First-principles data

Ga3Al3N4P2 [P-4m2]; HSE; computed widest gap near the Fermi level: 1.319 eV; computed gap between filled and empty levels: 1.319 eV
InAlBSb3 [Cm], (010) slab, 4.2 Å thick layer; DFT-LDA (remark: doubtful: it includes the strain energy of another functional's geometry); surface energy: 0.53 J/m²
LaPb [I41/amd], (001) surface, 22.1 Å film; DFT-LDA (remark: doubtful: it includes the strain energy of another functional's geometry); surface energy: 0.66 J/m²
Sr2P [Fd-3m], (001) slab, 9.3 Å thick layer; optB88-vdW (remark: doubtful: it includes the strain energy of another functional's geometry); surface energy: 0.50 J/m²